- porous low-k organosilicate glass (SiCOH) with two methyl groups per three Si atoms (simulated as Si27C18O45H54), one H2 molecule, at rest in the lowest-energy site of one cell, centered 2.78 Å from the nearest atom of the pristine glass, shortest H–H contact 2.68 Å: r²SCAN+rVV10 (remark: the glass is a bond-switching model) harmonic wavenumber of the guest with the glass held still (highest mode) 4380 cm-1, harmonic wavenumber of the guest with the glass held still (2nd highest mode) 250 cm-1, harmonic wavenumber of the guest with the glass held still (3rd highest mode) 200 cm-1, harmonic wavenumber of the guest with the glass held still (4th highest mode) 170 cm-1, harmonic wavenumber of the guest with the glass held still (5th highest mode) 150 cm-1
- hydrogen interstitial close to the amorphous Al2O3/amorphous InGa3Zn2O8 interface, distance to interface 2 = 2.4 Å, in a-Al2O3, CN(O) = 1 at q = +1, CN(Al) = 2 at q = -1, E_F - E_VBM(a-InGa3Zn2O8) = 0, μ referenced to H2 molecules: HSE06 (remark: one site in one model; not checked against measurements) formation energy (charge +1) -3.49 eV, formation energy (charge 0) 2.34 eV, formation energy (charge -1) 4.66 eV